DFT results

mBEEF predicts that Cs₂Mg₂PAs (No. 99) has an electron effective mass of 0.45 m_e. HSE06 predicts that AgMgSbO₄ (No. 82) has an electron effective mass of 0.42 m_e. r²SCAN+D3(BJ) gives SnTeSe₄ (No. 12) an electron effective mass of 0.31 m_e. HSE06 predicts that Ag2ZnSiSeS3 (P1) has an electron effective mass of 0.21 m_e. HSE06 gives TlMgScCl₆ (No. 149) an electron effective mass of 2.01 m_e. PBEsol gives BaSrPtO3 (C2/m) (remark: doubtful) an electron effective mass of 0.42 m_e. vdW-DF2 gives MgPb₄SSe₄ (No. 160) an electron effective mass of 0.64 m_e. rVV10 gives C5P4 (R3c) an electron effective mass of 1.90 m_e. r2SCAN predicts that AlIn₃SnO₈ (No. 8) has an electron effective mass of 0.27 m_e. WC predicts that Cs₂CdSnBr₆ (No. 225) has an electron effective mass of 0.23 m_e. r2SCAN predicts that NaKAuAs (No. 40) has an electron effective mass of 0.34 m_e. r2SCAN gives YScGa₂N₄ (No. 99) (remark: doubtful) an electron effective mass of 0.33 m_e. PBEsol gives Zn₃AsClI₂ (No. 6) an electron effective mass of 0.17 m_e. MS-B86bl gives LiTiPtGa (No. 216) an electron effective mass of 0.82 m_e. r2SCAN predicts that HfTeF₂ (No. 160) (remark: doubtful) has an electron effective mass of 1.59 m_e. PBEsol gives AlSc₄InN₆ (No. 156) an electron effective mass of 0.33 m_e.